Computed values

compound	space group	measured	functional	formation enthalpy [eV per atom]
UTc2Ga	Fm-3m	-	DFT-PBE	-0.1
BaAu3	Pm-3m, cubic	-	DFT-PBE	-0.3
V2Ru	I4/mmm, tetragonal	-	DFT-r2SCAN	-0.4
V4GaC3	P63/mmc, hexagonal	-	DFT-r2SCAN	-0.6
Rb3Li2CrTe4	P21/m, monoclinic	-	DFT-r2SCAN	-1.0
C4O2S4	P21/c, monoclinic	-	r²SCAN+D4	-0.1
GeIrI	Pca21, orthorhombic	-	DFT-PBE	-0.1
Cu2TiTe3	C2/m, monoclinic	-	DFT-PBE	-0.4
LiCoGe2O6	P1	-	r²SCAN+U	-1.8
LiLu2NbO6	P21/c, monoclinic	-	DFT-r2SCAN	-3.3
YCd3	Cmcm	-	DFT-r2SCAN	-0.3
Ba2SmBiO6	P21/c	-	DFT-PBE	-2.4
barium ditelluride (BaTe2)	Pa-3, cubic	-	DFT-r2SCAN	-1.3
α-calcium pentafluoroaluminate	-	-	DFT-HSE06	-3.9
LaF3	R-3c	LaF3 (P-3c1): formation enthalpy = -405 kcal/mol (298 K)	DFT-r2SCAN	-4.4
rhombohedral cesium germanium bromide	-	-	vdW-DF-cx	-1.2
Cs2SnI2Cl2	Fmm2, orthorhombic	-	DFT-r2SCAN	-1.6
cesium orthovanadate (Cs3VO4)	Pmmn, orthorhombic	-	DFT-PBE	-2.2
KH2SeI	Pmma	-	rev-vdW-DF2	-0.5
ScNbAl2	I4/mmm, tetragonal	-	DFT-PBE	-0.4
ScPt2Al	Cmcm, orthorhombic	-	DFT-PBE	-1.1
TiFeH4	R-3m, rhombohedral	-	DFT-r2SCAN	-0.2
Ba3TiO5	I4/mcm, tetragonal	-	DFT-PBE	-2.9
CaGd2CBr3	I4122	-	r²SCAN+rVV10	-1.5